Computed values

B3LYP-D4/C-PCM gives the intermediate in the aqueous cleavage of the Zn-O bond of Zn(OH)(H2O)2-OZn(OH)(H2O)2 (a cluster model of an oxide of In, Ga, Zn or Sn, such as IGZO or ITO) by HBr (3 further explicit waters, etchant at 1 mol/L, its parts already together, a path on which the metal first binds the new group; at this point: with the bond whole and a new group other than water on the metal) a Zn-O distance (bond to the leaving group) of 2.002 Å, a Zn-Br distance (new bond) of 2.405 Å and an angle between the new bond and the bond to the leaving group of 116 degrees.

HSE06-D3(BJ)//r2SCAN+rVV10 predicts that the reaction Ga(CH3)3(g) + H* → Ga(CH3)2* + CH4(g) (exchange with a surface group; the molecule's C atom bonds to the surface group's H atom, and the rest of the molecule stays on the surface) at a surface Al atom on hydrogen-terminated AlN(0001) surface (H on three top atoms in four, 1.00 nm² cell) (remark: not checked against measurements; other bonds change too; the product isn't quite the equation's) has a reverse barrier (from the adsorbed products) of 1.38 eV.

r²SCAN gives cubic zinc-blende GaN with 12.5% of the cations substituted by Zn and 12.5% by Hf (stress-free, one quasi-random Ga36Zn6Hf6N48 cell) (remark: not checked against measurements) a lattice constant a of 4.567 Å.

rev-vdW-DF2 predicts that a single Ir adatom on clean InP(110) (remark: the same calculation in r2SCAN+rVV10 missed its lab check on metal adatoms; the adatom is metastable, as it's lower once it enters or rearranges the surface; it lies within the top layers, so is no ordinary adatom) has an adsorption energy from the free atom (negative if bound) of -5.483 eV.

PBEsol (partly with r2SCAN force constants) + T-matrix and Boltzmann transport predicts that substitutional Er on the C site in 3C-SiC (charge +3, Er relaxed off the site, like an interstitial beside a vacancy, no free-carrier scattering, 1e20 defects/cm³) (remark: the same calculation in r2SCAN missed its lab check on dopants that give free carriers; the defect's scattering is probably a little low; may not be converged in the phonon mesh; from a small supercell, whose images affect the defect strongly) has a reduction of the lattice thermal conductivity at 300 K of 78 % and an added thermal resistivity at 300 K of 7.2 m K/kW.

PBEsol with spin–orbit coupling + Landauer transport predicts that the stack of bottom (110) BCC W, 7 monolayers of (0001) HCP Ti and top (110) BCC W (listed from the bottom up, matched at 15:14:15 surface cells, strained by up to 1.3%, close-packed rows parallel) (remark: the same calculation in r2SCAN missed its lab check on sharp joins of pure metals; an idealized interface) has a specific resistance of 5.02 fΩ m², a mean electron reflection probability of 78.9 % and a Landauer conductance per area of 0.1572 ×10¹⁵ S/m².

r2SCAN-D4/SMD//B3LYP-D4 gives the aqueous cleavage of the Si-N bond of Si(OH)3-N(CH3)2 (a cluster model of SiCN) by HF2⁻ (3 further explicit waters, etchant at 1 mol/L, associative path) (remark: this method missed its lab check; ωB97M-V's Si-N barriers are far below those from measured etch rates) a Gibbs energy barrier at 25 °C (largest rise from the reactants or any minimum reached first) of 28.2 kJ/mol and a log10 of the Eyring rate per bond in s⁻¹ (25 °C, 1 mol/L of etchant) of 7.9.

r2SCAN+rVV10 predicts that Pca2₁ Hf0.5Zr0.5O2 ((001) film at +1% biaxial strain, one quasi-random Hf16Zr16O64 cell, single domain, axis 1 the long one and 3 along the polarization as counted from fluorite) (remark: not checked against measurements) has a piezoelectric constant e33 of -1.83 C/m², a piezoelectric constant e31 of -2.16 C/m², a piezoelectric constant e32 of -1.75 C/m², a piezoelectric constant e15 of -0.38 C/m² and a piezoelectric constant e24 of 0.61 C/m².

HSE06-D3(BJ)//r2SCAN+rVV10 with a ωB97M-V cluster correction gives the reaction Si-H* + RuCp2 → Si-Ru(C5H5)* + CpH (RuCp2 = bis(cyclopentadienyl)ruthenium) on Si(100)-(2×1), with one H on each dimer atom (1.18 nm² cell) (remark: r2SCAN+rVV10 missed its lab check on barriers) a transition-state energy (relative to the separated reactants) of 1.40 eV.

LAK on r2SCAN geometries gives an O atom (bonded to 1 In, 1 Ga and 1 Zn; 3.22 Å from the defect) at an O vacancy (charge +2; the missing O was bonded to 1 In, 1 Ga and 1 Zn; nearest metals In at 2.2 Å, Ga at 2.4 Å, Zn at 2.7 Å, Zn at 2.8 Å and In at 3.2 Å) in a-InGaZnO4 (remark: such values missed their lab check; a learned potential made the glass; the sign means little, as η is near 1) a quadrupole coupling C_Q of ¹⁷O of 5.44 MHz.

HSE06 gives a Ti interstitial defect (Ti_i) in beta-Si3N4 (charge +1, spin 3/2, about S6 symmetry, nucleus: N with 3 Si at 1.71 to 1.73 Å, 4.46 Å from the atom with the most spin, mean of 6 alike) an isotropic ¹⁴N hyperfine coupling a of 0.49 MHz, an axial ¹⁴N hyperfine coupling b (A∥ = a + 2b) of 0.10 MHz, a quadrupole coupling eQVzz/h of ¹⁴N of -2.38 MHz, a field-gradient asymmetry η of 0.03, a net spin on the atom (in its Voronoi cell) of 0.002 electrons and a net p spin on the atom (in its PAW sphere) of 0.001 electrons.

optB88-vdW//r2SCAN+rVV10 gives the reaction OH* + EtOH → OEt* + H2O (EtOH = ethanol) on methylated amorphous SiO2 (a model of SiOCH), with 2.8 Si-CH3 and 1.4 OH per nm² (1.45 nm² cell) (remark: not checked against measurements; one patch of a glass that a learned potential made; the slab may have a lower form) a reaction energy (from the separated reactants to the adsorbed products) of -0.61 eV, a reaction energy (from the separated reactants to the separated products) of -0.26 eV and a desorption energy of the gaseous product of 0.35 eV.

r²SCAN gives interstitial O (O_i) diffusion in cubic Mo3Al [Pm-3n] (at the highest saddle for diffusion in three dimensions, O next to 4 Mo and 1 Al) a shortest O-Mo distance of 1.93 Å, a shortest O-Al distance of 2.08 Å, a distance of O from the nearest ideal Mo site of 1.58 Å and a length of O's hop of 1.27 Å.

r2SCAN molecular dynamics gives one impact of a neutral 25 eV Ar atom on dimerized Si0.5Ge0.5(100) (2×1) with one Cl adsorbed on every dimer atom (incident along the normal, aimed at a point 0.1 Å from the middle of the widest gap between the top atoms, on a line that passes 1.85 Å from Ge 1.2 Å below the top and 0.23 Å from Ge 2.5 Å below the top, slab at 0 K, depths below the host's highest atom, negative above it) (remark: one trajectory, not a mean) a kinetic energy of the slab (at 37.1 fs) of 0.23 eV, a kinetic energy of the slab (at 43.3 fs) of 0.28 eV, a kinetic energy of the slab (at 57.2 fs) of 4.11 eV, a kinetic energy of the slab (at 70.1 fs) of 14.53 eV, a kinetic energy of the slab (at 129.8 fs) of 7.32 eV and a kinetic energy of the slab (at 183.8 fs) of 2.48 eV.

r2SCAN+rVV10 predicts that tetragonal (P42/nmc) Hf0.5Zr0.5O2 doped with Si on 6.25% of the cation sites, plus uncompensated vacancies on 1.56% of the O sites (stress-free, one quasi-random Hf15Zr15Si2O63 cell) (remark: the tetragonal cell is distorted, and is tetragonal only on average) has a mean Bader charge of Si of 3.30 e, a mean Bader charge of Hf of 2.74 e, a mean Bader charge of Zr of 2.62 e and a mean Bader charge of O of -1.38 e.

r²SCAN gives Hf0.5Zr0.5O2 (polar orthorhombic, No. 29) doped with Sc and Ta on 12.5% and 12.5% of the cation sites respectively (stress-free, one quasi-random Hf12Zr12Sc4Ta4O64 cell, single domain, axis 1 the long one and 3 along the polarization as counted from fluorite) (remark: not checked against measurements) a piezoelectric constant e33 of -1.43 C/m², a piezoelectric constant e31 of -2.35 C/m², a piezoelectric constant e32 of -1.76 C/m², a piezoelectric constant e15 of -0.41 C/m² and a piezoelectric constant e24 of 0.64 C/m².

HSE06-D3(BJ)//r2SCAN+rVV10 predicts that the reaction Ca* + 2 F* + NH3(g) → Ca vacancy + CaF2(NH3)(g) at a top Ca atom (originally bonded to 7 F) on CaF2(111) (1.52 nm² cell) (remark: not checked against measurements) has an overall reaction energy per atom removed of 5.50 eV.

r2SCAN+rVV10 gives the reaction Si-Si + H2O → Si-OH + H-Si of one molecule with one Si-Si bond in Si-rich a-SiN:H with 13 at.% H (Si52N56H16 model) (at one 2.34 Å bond picked as typical, with the attacked Si bonded to 3 N and 1 Si, and the leaving Si to 2 N and 2 Si at angles of 98°, 118° and 121° to the bond) (remark: this method missed its lab check on reaction energies; the glass is a bond-switching model) a reaction energy (from the free gas and the empty glass, negative if favourable) of 0.17 eV.

r²SCAN predicts that F on O's site at the I1 stacking fault on (0001) in ZnO [P63mc] (charge +1) has a Bader charge of F (on the site nearest the fault plane) of -0.81 e, a distance from F to its nearest atom (on the site nearest the fault plane) of 2.163 Å, a Bader charge of F (far from the fault) of -0.81 e and a distance from F to its nearest atom (far from the fault) of 2.163 Å.

optB88-vdW//rev-vdW-DF2 gives the reaction SiClI2* → SiI2* + Cl* on Si-terminated tetragonal MoSi2(112) (remark: not checked against measurements; a pose with a barely broken bond is lower) a reaction energy (each species adsorbed separately) of -0.45 eV.

RPBE//rev-vdW-DF2 predicts that the reaction IrCp(CO)2(g) + 5 (CH3)2NNH2(g) → Ir(s) + 5 CH3NCH2(g) + 5 HCN(g) + 2 CO(g) + 15/2 H2(g) (remark: this method missed its lab check, putting depositions too far uphill) has an electronic reaction energy of 7.77 eV, a reaction free energy with each gas at 1 bar (200 °C) of -3.98 eV, a reaction free energy with each gas at 1 bar (300 °C) of -5.94 eV and a reaction free energy with each gas at 1 bar (400 °C) of -7.93 eV.

HSE06 on r2SCAN+rVV10 geometries predicts that Ga-doped m-Hf0.5Zr0.5O2 (P21/c), 6.25 cat% Ga, with 1.56% compensating O vacancies (clamped to the polar phase's (001) plane at +1% biaxial strain, in its own lowest orientation, one quasi-random Hf15Zr15Ga2O63 cell) (remark: not checked against measurements) has a calculated band gap (counting any defect levels) of 5.35 eV.

r²SCAN predicts that the N-for-O substitution in amorphous In-Ga oxide with 1 In to every 1 Ga (charge 0, with N bonded to Ga at 1.92 Å, Ga at 1.96 Å, In at 2.17 Å) (remark: a learned potential made the glass) has a Bader charge of that N of -1.16 e.

optB88-vdW//rev-vdW-DF2 predicts that the reaction CH3CH2C(O)CCHC* + O* → CH3CHC(O)CCHC* + OH* on Mo(110) (remark: not checked against measurements) has a reaction energy (each species adsorbed separately) of 0.95 eV.